DFT results

Calculations on triclinic C6H8Li2O4 (P-1) with r2SCAN+rVV10 yield a mean atoms-in-molecules (AIM) basin volume for Li of 3.1 Å^3, a mean atoms-in-molecules (AIM) basin volume for H of 7.1 Å^3, a mean atoms-in-molecules (AIM) basin volume for C of 7.1 Å^3 and a mean atoms-in-molecules (AIM) basin volume for O of 16.4 Å^3.
Calculations on cubic Ag3Pt (Pm-3m) with r2SCAN yield a mean atoms-in-molecules (AIM) basin volume for Pt of 19.5 Å^3 and a mean atoms-in-molecules (AIM) basin volume for Ag of 15.7 Å^3.